First-principles data

indium antimonide (InSb) (space group #59), (0 1 0) surface plane, 6.1-Å-thick slab
functional: r²SCAN+D3(BJ)
work function: 5.03 eV
measured: InSb (zinc blende, F-43m): work function 4.77 eV

Al-Cu-Ni compound Al5Cu4Ni (space group #12)
functional: r2SCAN
remark: doubtful: it includes the strain energy of another functional's geometry
ΔHf: -0.31 eV per atom